{"formula": "ZnGeN2", "sg": "P3m1", "xc": "GGA-PBE", "length of lattice vector a [Å]": 3.213, "c lattice constant [Å]": 5.358}
{"formula": "VPt3", "sg": "Pm-3m", "case": "point defect Vac(V)×, calculated in a cell of 32 atoms", "xc": "r²SCAN", "D(E) averaged from about 0.4 eV below to about 0.4 eV above E_F [states/eV per atom]": 0.936, "spin polarization near E_F [%]": 48.84, "total spin magnetic moment of the cell [μ_B]": 8.227, "maximum site-projected spin moment [μ_B]": 1.779}